First-principles data

Compound & Symmetry & Method & Remark & Electron effective mass [m₀] \\
\hline
AgMgRhH6 & F-43m, no. 216 & AM05 & - & 0.59 \\
HgWO4 & I41/a & r2SCAN+rVV10 & - & 0.57 \\
GeCd2Zn3O6 & R3, no. 146 & HISS & - & 1.79 \\
LiZn2GaS4 & I-42m & HSE06 & - & 0.24 \\
Na2KPO4 & I-42m, no. 121 & r2SCAN & - & 0.50 \\
BaSrAuAs & F-43m, no. 216 & PBEsol & - & 0.12 \\
RbNa2BN2 & I4/mmm, no. 139 & WC & - & 0.39 \\
Cs3Na3P2 & R-3m, no. 166 & BLYP & - & 0.14 \\
InS3 & P1, no. 1 & HLE17 & - & 0.54 \\
AgHg2AlS4 & I-42m & WC & - & 0.11 \\
BaPb2SnTe4 & P2/m, no. 10 & HSE06 & doubtful & 0.14 \\
SrAc2S2H4 & I4/mmm, no. 139 & PBEsol & - & 0.76 \\